Computed values

DFT-PBEsol predicts that the La<sub>Ga</sub> defect in Ga1 In1 O4 Zn1 (R3m) (ordered approximant, zero net defect charge) (remark: its small supercell probably lowers the symmetry) has an on-site force constant of La (softest direction) of 17.1 eV/Å², an on-site force constant of La (intermediate direction) of 18.2 eV/Å² and an on-site force constant of La (stiffest direction) of 18.2 eV/Å². DFT-HSE06 gives the La<sub>Al</sub> defect in α-Al<sub>2</sub>O<sub>3</sub> (charge q = 0, with off-site relaxation of La) an on-site force constant of La (softest direction) of 15.6 eV/Å², an on-site force constant of La (intermediate direction) of 36.0 eV/Å² and an on-site force constant of La (stiffest direction) of 36.0 eV/Å². DFT-HSE06 gives the La<sub>C</sub> defect in 3C-SiC (F-43m) (relaxed off-site La configuration, +3 charge state) (remark: from a small supercell, whose images affect the defect strongly) an on-site force constant of La (softest direction) of 9.1 eV/Å², an on-site force constant of La (intermediate direction) of 22.6 eV/Å² and an on-site force constant of La (stiffest direction) of 31.5 eV/Å². DFT-r2SCAN predicts that the La<sub>Ga</sub> defect in wurtzite GaN (neutral charge state) has an on-site force constant of La (softest direction) of 16.9 eV/Å², an on-site force constant of La (intermediate direction) of 17.6 eV/Å² and an on-site force constant of La (stiffest direction) of 17.6 eV/Å². DFT-r2SCAN gives La on B's site in zinc-blende BP (F-43m) (neutral, La relaxed off the site) (remark: rough, as an atom is too loosely held to be harmonic) an on-site force constant of La (softest direction) of 8.5 eV/Å², an on-site force constant of La (intermediate direction) of 19.3 eV/Å² and an on-site force constant of La (stiffest direction) of 22.4 eV/Å². DFT-HSE06 gives the La<sub>B</sub> defect in B1 N1 (F-43m) (neutral charge state) (remark: from a small supercell, whose images affect the defect strongly) an on-site force constant of La (in any direction) of 38.9 eV/Å².